1. tBuNH2 adsorbed on Ru(0001), with a full layer of H in fcc hollows, molecular adsorption, coverage 0.99 nm⁻²: r²SCAN+rVV10 net Bader charge of the adsorbate 0.12 e, Δφ upon adsorption -1.03 eV
2. wurtzite AlN with Y on 33.3% of the cation sites, (0001) film at 0% biaxial strain, one quasi-random Al32Y16N48 cell: HSE06 on r²SCAN+rVV10 geometries (remark: this method missed its lab check) computed band gap (counting any defect levels) 3.91 eV
3. amorphous Si₃N₄, surface groups: 4.3 NH₂/nm² + 4.3 NH/nm², reaction N-H* + Ru(tmm)(CO)3 → N-Ru(CO)3(tmm·H)* (Ru(tmm)(CO)3 = tricarbonyl(trimethylenemethane)ruthenium) at a full inhibitor layer of acetic acid (bound by AcOH + NH2* → C2H3O2* + NH3; 4.3 per nm²), less one molecule per cell,, surface cell area 1.16 nm²: HSE06-D3(BJ)//r²SCAN+rVV10 (remark: not checked against measurements; from a constrained structure, not a true saddle; its edge-sharing tetrahedra may be unusually reactive; one patch of a glass that a learned potential made; the slab has a lower form; the true top may be higher) E_TS relative to the separated reactants 0.93 eV, energy barrier with respect to the adsorbed state 1.59 eV, E_TS(inhibited) − E_TS(uninhibited), each at its best site 0.58 eV
4. the reaction cyclo[CH2CH2CH2CH2CH]* → cyclo[CH2CH2CH2CHCH]* + H* on Al/Ir-terminated IrAl(110): optB88-vdW//rev-vdW-DF2 (remark: the same calculation in rev-vdW-DF2 missed its lab check) forward activation barrier from the adsorbed reactant 0.58 eV
5. non-crystalline SiO₂ with 1 mol of OH per 6 mol of Si (simulation cell Si₃₆O₇₅H₆), one NH3 molecule, lowest-energy solute site in one amorphous cell, centred 2.25 Å from the nearest atom of the solute-free host, minimum solute–host separation r(N–H) = 1.60 Å: PBE0-D3(BJ) on r²SCAN+rVV10 geometries (remark: not checked against measurements; the glass is a bond-switching model) solution energy E_sol (gas-phase reference, negative = bound) -0.83 eV
6. gas-phase dissociative attachment (e + Mo(N₂) → N₂ + Mo⁻): CCSD(T)//ωB97X-D3(BJ) (remark: not checked against measurements) thermochemical threshold at 0 K -0.70 eV
7. gas-phase dissociation Ni(OMe)2⁻ → Ni(OMe)⁻ + OCH3: ωB97M-V//ωB97X-D3(BJ) (remark: not checked against measurements; a ground state's spin is unsure; an electronic state is unsure) D(0 K) 3.98 eV
8. alpha-quartz SiO₂, F_O center: r2SCAN meta-GGA F–Si nearest-neighbour bond length for charge -1 1.71 angstrom, F off-site displacement, q = -1 1.40 angstrom
9. polar orthorhombic (Pca21) ZrO2 with K on 6.25% of the cation sites and compensating vacancies on 4.69% of the O sites, stress-free, one quasi-random Zr30K2O61 cell, single domain, axis 1 the long one and 3 along the polarization as counted from fluorite: DFT-LDA (remark: not checked against measurements; a more distorted form of the stress-free polar phase is lower) e33 -1.54 C m⁻², e31 -0.91 C m⁻², e32 -1.83 C m⁻², e15 -0.11 C m⁻², e24 0.52 C m⁻²
10. MoO₂(NH₂) adsorbed on the Mo/N-terminated (001) surface of β-Mo₂N: RPBE//rev-vdW-DF2 (remark: the same calculation in rev-vdW-DF2 missed its lab check) formation energy w.r.t. Mo(s) + NH₃(g) + H₂O(g) + H₂(g) -1.91 eV
11. gaseous ZnEt(tBu), name: (tert-butyl)(ethyl)zinc: ωB97M-V//ωB97X-D3(BJ) IP_vert 8.18 eV
12. the Σ3 (441)/(225)[1-10] asymmetric tilt grain boundary in CsCl-type NiAl: RPBE (remark: not checked against measurements; a lower structure may exist; the cut leaves faces that lie above the crystal's plain ones) work of separation 3.00 J/m²